1. SiO2 on (110)-oriented Si, Si atom (bonded to 3 O at 1.62 to 1.64 Å and 1 Si at 2.43 Å; 1.4 Å from the defect's centre; 3.6 Å into the amorphous SiO2 from the interface) at an O vacancy (charge 0; 3.4 Å into the amorphous SiO2 from the interface) in a stack: HSE06 ΔSCF (remark: atoms' shifts narrowly missed their lab check; one small model of the interface; the frozen core made Si's shifts 12% too large in test molecules; includes this model's interface dipole) ΔBE(Si 2p) vs. the interior mean of defect-free Si 3.14 eV
2. nitrided SiO2 film on the polar 4H-SiC surfaces, Si atom (bonded to 2 O at 1.64 to 1.66 Å, 1 N at 1.80 Å and 1 Si at 2.58 Å; 1.5 Å from the defect's centre; 2.6 Å into the amorphous SiO2 from the interface at the Si face (0001) of 4H-SiC) at an O vacancy (charge 0; 3.9 Å into the amorphous SiO2 from the interface at the Si face (0001) of 4H-SiC) in a stack: HSE06 ΔSCF (remark: atoms' shifts narrowly missed their lab check; one small model of the interface; the frozen core made Si's shifts 12% too large in test molecules; includes this model's interface dipole) Si 2p core-level shift relative to the mean binding energy inside defect-free 4H-SiC 1.53 eV